SiCl4* → SiCl3* + Cl* on Ru(0001) by harmonic transition-state theory on RPBE//rev-vdW-DF2 (remark: the reactant is unbound in this method, so this means little) => log10 k_fwd (s⁻¹) at 200 °C 9.2, log10 k_fwd (s⁻¹) at 300 °C 9.9, log10 k_fwd (s⁻¹) at 400 °C 10.4
the reaction AlH2Br* → AlHBr* + H* on Al-terminated γ-TiAl(110) by harmonic transition-state theory on rev-vdW-DF2 (remark: this method missed its lab check on barriers; a bond is so stretched that an adsorbate may be little more than its pieces) => log10 k_fwd (s⁻¹) at 200 °C 11.6, log10 k_fwd (s⁻¹) at 300 °C 11.8, log10 k_fwd (s⁻¹) at 400 °C 11.9